First-principles data

Task: estimate the HSE06 on r2SCAN geometries result for Ga on Si's site at the Frank partial of vacancy type in Si [Fd-3m] (Burgers vector 1/3⟨111⟩, line along ⟨110⟩, fault plane (111), core structure: 5/7 ring, with every atom fourfold, one defect per 15.4 Å of line) (remark: the same calculation in r2SCAN missed its lab check).
Answer: binding energy to the dislocation (positive if they attract, charge -1) 0.53 eV